Simulation summary

α-cristobalite SiO2(101) surface with a single-silanol density of 4.9 nm⁻², reaction O-GaEt2* + H2O + H2O → O-GaEt(OH)* + C2H6 + H2O (co-reactant's ligand exchange; following O-H* + GaEt3 → O-GaEt2* + C2H6; the grafted Ga is bonded to one O and one OH of the surface), 1.63 nm² cell by HSE06-D3(BJ)//r2SCAN+rVV10 (remark: not checked against measurements) -> coadsorption energy of the two molecules prior to reaction (negative when bound) -1.50 eV, energy of reaction between isolated reactants and isolated products -0.67 eV, reaction energy for the lowest-energy site found, between separated reactants and separated products -1.11 eV, energy of reaction from isolated reactants to adsorbed products, before any product desorbs -1.10 eV, total E_des of the two product gases 0.43 eV
OH/H-terminated Si(100)-(2×1), one OH and one H per dimer, with the OH groups all on one side of the row, etch step (*Si)2(*SiH)Si(OH) + HF(g) + H2O(g) → (*Si)2(*SiH)SiF + H2O(g) + H2O(g) (HF replacing OH, with H2O as the proton's relay), 1.18 nm² cell by HSE06-D3(BJ)//r2SCAN+rVV10 (remark: not checked against measurements) -> coadsorption energy of the two molecules before reaction (negative = bound) -1.41 eV, E_rxn, isolated reactants to isolated products -0.30 eV, energy of reaction from the isolated reactants to the adsorbed products, without desorption -1.03 eV, co-desorption energy of the two gaseous products 0.73 eV